Computed values

Within GGA-PBEsol, ZrSc2Ba3S9 (No. 164) is found to have an elastic constant C33 of 92.35 GPa, an elastic constant C44 of 43.25 GPa, a highest zone-centre vibration of the computed cell of 423.8 cm⁻¹, a Poisson's ratio (Hill average) of 0.314, a longitudinal speed of sound in a polycrystal of 5.145 km/s and a transverse speed of sound in a polycrystal of 2.678 km/s.